First-principles data

Within r2SCAN meta-GGA, CdPd17Te12 [Amm2] is found to have a density of electronic states g(E) within roughly 0.4 eV on either side of the Fermi level of 0.496 states/eV per atom. the C₂Eu (100) surface [No. 139] (film 7.6 angstroms in thickness) was studied in HISS, where its max. atomic spin moment ms equals 6.853 μB. enargite (AsCu₃S₄) was studied in DFT (PBEsol), where its density of electronic states g(E) within roughly 0.4 eV on either side of the Fermi level equals 0.212 states/eV per atom. Co₄Ni [No. 87] was studied in DFT (PBEsol), where its magnetic moment per atom equals 1.41 μB per atom. the Ag₂Ga₂Zn₃ (001) surface [No. 12] (film 6.5 angstroms in thickness) was studied in HSE06 hybrid DFT, where its calculated energy band gap equals 0.00 eV. Within HSEsol, the (10-11) surface of TaNiSi [R-3m] (6.6 Å film) (remark: doubtful: it includes the strain energy of another functional's geometry) is found to have a surface energy σ of 2.57 J m⁻². AlBa₃N₃ [No. 176] was studied in HSE06 hybrid DFT, where its calculated energy band gap equals 1.14 eV. Within mBJ, YScTaNbO8 [P2] is found to have a harmonic mean of the directional hole effective masses of 2.406 m_e.